First-principles data

## Ti$_{3}$RhCu$_{2}$ (#123)
DFT (PBEsol) results
volume: 14 Å³/atom

## FeSc$_{5}$ (#2)
DFT (PBEsol) results
density of states within about 0.4 eV of the Fermi level: 1.190 states/eV per atom
shear modulus (Hill average): 34.10 GPa
Young's modulus (Hill average): 87.12 GPa
Poisson's ratio (Hill average): 0.277
longitudinal speed of sound in a polycrystal: 5.426 km/s
transverse speed of sound in a polycrystal: 3.012 km/s

## gallium(II) sulfide (#12), nanosheet, 2 monolayers
r2SCAN+D3(BJ) results
electron effective mass: 0.31 m_e

## SnCuY$_{3}$SeS$_{6}$ (#1), dopants close together
AM05 results
remark: doubtful: it includes the strain energy of another functional's geometry
interaction energy of the pair (negative for attraction): -0.157 eV

## ZrSc$_{3}$Ge$_{2}$C$_{2}$ (#156), Hf at the Sc position (site 1 of 3), 1 out of 12
r2SCAN+SOC results
density of states within about 0.4 eV of the Fermi level: 0.247 states/eV per atom

## GaIn$_{2}$N$_{3}$ (#20), neutral Ga vacancy, 24-site supercell, all Δμ = 0 relative to the elemental phases
BLYP results
remark: doubtful: it includes the strain energy of another functional's geometry
formation energy: 6.9 eV

## SnTaSe$_{2}$ (#187), (11$\bar{2}$0) surface, film thickness 5.1 Å
r2SCAN meta-GGA results
remark: doubtful
density of states within about 0.2 eV of the Fermi level: 0.612 states/eV per atom

## CrUO$_{4}$ (#14), (001) surface, film thickness 10.7 Å
PBEsol+SOC results
surface energy: 1.0 J/m2

## AlSb (F-43m), Re substituting for Al, 1 in 16
r2SCAN+rVV10 results
substitution energy: 4.0 eV

## ordered Hg$_{0.125}$Zn$_{0.875}$Se$_{0.125}$Te$_{0.875}$ (#6), neutral Te vacancy (site 2 of 7), 32-site supercell, all Δμ = 0 relative to the elemental phases
DFT-LDA results
formation energy: 3.2 eV

## Ti6Bi2P (P-62m), (10-10) surface, 12.5 Å film
r2SCAN meta-GGA results
surface energy: 1.2 J/m2

## kesterite CZTSe, Li at the Cu position (site 1 of 2), 1 out of 8
PET-OMAD-S+D3(BJ) (machine-learned potential) results
substitution energy: -1.8 eV

## Mo6SbAs (Pm-3)
HSE06 hybrid DFT results
volume: 15 Å³/atom

## Lu$_{2}$S$_{2}$Te (#71)
rev-vdW-DF2 results
theoretical smallest direct gap: 1.745 eV

## HfSbTe (#71), (100) surface, film thickness 5.8 Å
r2SCAN meta-GGA results
mean distance to the nearest neighbour: 2.862 Å
distance between the film's outermost nuclei: 4.697 Å
shortest distance between two atoms: 2.759 Å

## BaLiP (#187), (11$\bar{2}$0) surface, film thickness 13.1 Å
r2SCAN meta-GGA results
theoretical band gap: 0.9 eV

## SnPbSSe (#6), nanosheet, 1-layer-thick film
rVV10 results
theoretical band gap: 0.9 eV

## AlCo$_{2}$Zr$_{2}$ (#71), (100) surface, film thickness 4.0 Å
HSE12s results
remark: doubtful: it includes the strain energy of another functional's geometry
surface energy: 1.9 J/m2

## Zn$_{3}$Rh$_{2}$La (#191), neutral Rh antisite on the Zn site, 36 atoms/cell
HSE06 hybrid DFT results
density of states within about 0.4 eV of the Fermi level: 0.375 states/eV per atom

## ordered AgCd$_{0.5}$Zn$_{1.5}$GaS$_{4}$ (#1), Cl at the S position (site 2 of 8), 1 out of 16
MACE-MPA-0 (machine-learned potential) results
substitution energy: 0.0 eV

## ZnNiPtHf (#119), Sc at the Hf position, 1 out of 8
r2SCAN+SOC results
density of states within about 0.4 eV of the Fermi level: 0.383 states/eV per atom

## Sn$_{2}$Ga$_{3}$Co$_{5}$ (#11)
DFT (PBEsol) results
remark: doubtful: it relaxed to a cell whose proportions differ from the given one's by over 8%
density of states within about 0.4 eV of the Fermi level: 1.074 states/eV per atom

## Cu$_{4}$AuZr (#216), neutral Cu antisite on the Zr site, 24 atoms/cell
HSE06 hybrid DFT results
density of states within about 0.4 eV of the Fermi level: 0.339 states/eV per atom

## MoTa$_{3}$S$_{7}$Se (#160), neutral Mo antisite on the Ta site (site 2 of 3), 36 atoms/cell
rVV10 results
density of states within about 0.4 eV of the Fermi level: 0.521 states/eV per atom